| Formula | Space group | System | Theory | Remark | Result |
|---|---|---|---|---|---|
| Mn₂PtNi | Pmmm, orthorhombic | +1.5% (001) biaxial strain | RPBE | doubtful; without LO-TO splitting | maximum zone-center phonon frequency (no LO-TO splitting) 273 cm^-1 |
| ScTi₃N₄ | Pm3̄m, cubic | +1% (001) biaxial strain | PET-OMAD-S (machine-learned potential) | - | energy relative to the unstrained structure 3.386 meV atom⁻¹; avg. in-plane stress (+ = tension) 5.415 GPa |
| SMoO₆ | P42₁2, tetragonal | - | DFT (PBEsol) | - | CBM effective mass 0.93 mₑ |
| GdYP₂ | R3̄m, rhombohedral | - | DFT (r2SCAN) | - | magnetic moment per atom 1.75 μB/atom |
| In₄Te₂SeS | P3m1, trigonal | -1.5% (0001) biaxial strain | PBE+D3(BJ) | - | CBM effective mass 0.07 mₑ |
| Sc₄GeAlC₂ | P6̄m2, hexagonal | +3% [0001] uniaxial strain, lateral dimensions fixed | DFT (PBE) | - | average nearest-neighbour interatomic distance 2.496 angstrom; d_min(Sc–first shell) 2.280 angstrom; longest Sc bond length in the first coordination shell 2.281 angstrom |
| CoNiF₄ | Cmmm, orthorhombic | - | PBE0 | - | computed bandgap 5.49 eV |
| TiNbAl₆ | Cmmm, orthorhombic | uniaxial [100] strain of -0.5% | DFT (PBEsol) | - | density of states N(E) averaged over approximately EF ± 0.2 eV 0.312 states/eV per atom; energy relative to the unstrained structure 0.381 meV atom⁻¹; uniaxial normal stress (compression negative) -1.510 GPa |
| Hg₁₁Ga₄P₄Cl₁₆ | C2/m, monoclinic | +2% [001] uniaxial strain, lateral dimensions fixed | r2SCAN+D4 | - | CBM effective mass 0.50 mₑ |
| In₃Ga₂AsSb₄ | R3m, rhombohedral | -1.6% (0001) biaxial strain | DFT (PBEsol) | - | volume 30.3 Å^3/atom |
| ordered In₀.₅Ga₀.₅Te | - | sheet | DFT (r2SCAN) | doubtful | CBM depth below vacuum 3.96 eV |
| Ge₃ZrO₈ | P4̄m2, tetragonal | - | DFT (LDA) | - | CBM effective mass 0.23 mₑ |
| In₃Sn₂ | Fmmm, orthorhombic | - | SevenNet-0 (machine-learned potential) | doubtful: it relaxed to a cell whose proportions differ from the given one's by over 8% | volume 27.5 Å^3/atom |
| perovskite MgGeO₃ | Pnma, orthorhombic | uniaxial [001] strain of +3% | DFT (PBE) | - | CBM effective mass 0.37 mₑ |
| h-BN | P6₃/mmc, hexagonal | uniaxial [0001] strain of -0.75% | rev-vdW-DF2 | - | mean transverse strain ε_trans -0.002 % |
| ordered W₀.₅Mo₀.₅O₃ | P2₁, monoclinic | -1% (001) biaxial strain | DFT (PBE) | - | energy relative to the unstrained structure 1.275 meV atom⁻¹; avg. in-plane stress (+ = tension) 0.545 GPa |